Simulation summary

crystal  symmetry  case  theory  remark  result
cubic CsK3AuCl3  Pm-3m  +1.5% biaxial strain in the (111) plane  PBEsol  -  calculated band gap 3.75 eV
rhombohedral CdHg4Zn3S8  R3m  -  HSE06  -  calculated band gap 1.17 eV
tetragonal RuCu8  I4/mmm  at 3 GPa  HISS  -  calculated band gap 0.00 eV
rhombohedral ScInN2  R3m  -1% biaxial strain in the (0001) plane  AM05  -  calculated smallest direct gap 1.299 eV
L12 TiPt3  -  at 8 GPa  MEAM (force field)  without LO-TO splitting  highest zone-center phonon frequency 321 cm-1
CaCuAl  P4/nmm  -  r²SCAN  -  phonon-limited resistivity at 300 K 11.7 μΩ cm
Sc2SnSeS3  Cm  -  PBEsol  -  bulk modulus 52 GPa
monoclinic Ba2LaTaO6  C2/m  -  r²SCAN  without LO-TO splitting  highest zone-center phonon frequency 784 cm-1